[r²SCAN] CeSbN (No. 129): average interband ε₂ between 800 and 2500 nm = 33
[r²SCAN] Ni4SiB (No. 62): average interband ε₂ between 800 and 2500 nm = 27
[r2SCAN+rVV10] PtV2S6 (No. 12): average interband ε₂ between 800 and 2500 nm = 11
[r²SCAN] Pd3Au4Zn2 (No. 12): average interband ε₂ between 800 and 2500 nm = 34